formula; symmetry; system; experiment; theory; remark; result
potassium platinum chloride K2PtCl4; P4/mmm; sulfur incorporated on the chlorine sublattice (S_Cl), 1 of 16 replaced; -; SevenNet-l3i5 (machine-learned potential); -; substitution energy 1.69 eV
lanthanum lutetium oxide LaLuO3; P3m1; (11-20) face, 5.6 Å thick; -; GGA-PBE; -; surface energy 1.11 J/m²
ZrTaVSi6; P2; -; -; r²SCAN; -; formation energy -0.43 eV per atom
Li2TaNbO6; R3; Cd substituting for Li (site 2 of 2), 1 in 8; -; r²SCAN; -; "calculated widest gap near the Fermi level 3.513 eV; calculated gap between filled and empty levels 0.000 eV"
MgZnO2; R-3m; (10-10) surface, 3.5 Å film; -; r²SCAN; -; surface energy 1.75 J/m²
Al4P2AsSb; R3m; (11-20) surface, 10.0 Å film; -; HSEsol; -; calculated band gap 0.89 eV
Cu (111) surface; -; 10.3 Å thick; Cu (Fm-3m): mean surface energy = 1.67 J/m² (near melting point); GGA-PBE; doubtful: it includes the strain energy of another functional's geometry; surface energy 1.47 J/m²
Mg4Ag3Au; Im-3m; -; -; r²SCAN; -; formation energy -0.33 eV per atom
Na2Te; Fm-3m; neutral Na interstitial, 24-atom cell; -; GGA-PBEsol; doubtful; "net spin moment of the cell 0.185 μB; largest spin moment on one atom 0.010 μB"
Co-Pt-Ni compound Co2PtNi; Cmmm; -; -; GGA-PBE; -; magnetic moment 1.13 μB per atom
TiSiO4; C2; tantalum incorporated on the titanium sublattice (Ta_Ti), 1 of 6 replaced; -; GGA-PBEsol; -; calculated gap between filled and empty levels 0.000 eV
indium aluminum arsenide In3Al2As5; Imm2; -; -; PET-OMAD-S (machine-learned potential); -; lowest optical phonon at the zone centre (negative if imaginary) 44.69 cm⁻¹
CsLaCdN2; Cmc21; (100) surface, 7.4 Å film; -; GGA-PBEsol; -; surface energy 0.71 J/m²
Ag-In compound Ag3In; P-6m2; gold incorporated on the silver sublattice (Au_Ag) (next to 9 Ag and 3 In), 16.7% Au substitution; -; PBE+D3; doubtful; density of states within about 0.4 eV of the Fermi level 0.277 states/eV per atom
titanium phosphide TiP; P63/mmc; (11-20) face, 6.9 Å thick; -; PET-OMat-S (machine-learned potential); -; surface energy 1.59 J/m²
Li6Sb2Se3S3; P1; -; -; GGA-PBEsol; -; formation energy -0.89 eV per atom
tin germanide SnGe7; R3m; antimony incorporated on the germanium sublattice (Sb_Ge) (site 6 of 7), 1 of 28 replaced; -; LDA; doubtful: it includes the strain energy of another functional's geometry; substitution energy 0.74 eV
AlTaO4; C2/m; (100) surface, 11.6 Å film; -; LDA; doubtful: it includes the strain energy of another functional's geometry; surface energy 1.77 J/m²
gallium antimonide GaSb; -; -; -; PET-MAD-S 1.6+D3(BJ) (machine-learned potential); -; highest zone-centre vibration of the computed cell 226.6 cm⁻¹
tungsten molybdenum nitride WMoN2; Imm2; -; -; SevenNet-l3i5 (machine-learned potential); -; formation energy -0.24 eV per atom
InGa4As4Sb (11-20) surface; R3m; 8.3 Å thick; -; PBE+D3(BJ); -; ionization energy 4.69 eV
Al2SeS; P3m1; -; -; MACE-MPA-0+D3(BJ) (machine-learned potential); -; formation energy -0.77 eV per atom
In2GaAs2Sb; P3m1; neutral As-on-Ga antisite, 24-atom cell; -; LAK; doubtful; density of states within about 0.4 eV of the Fermi level 0.069 states/eV per atom
NbSb3O10; Cm; -; -; SevenNet-0 (machine-learned potential); -; "shear modulus (Hill average) 26.34 GPa; Young's modulus (Hill average) 72.50 GPa; highest zone-centre vibration of the computed cell 800.6 cm⁻¹; energy of mixing from Sb2O5 and Nb2O5 in the Cmcm structure 11.67 meV/atom; Poisson's ratio (Hill average) 0.377; longitudinal speed of sound in a polycrystal 5.123 km/s"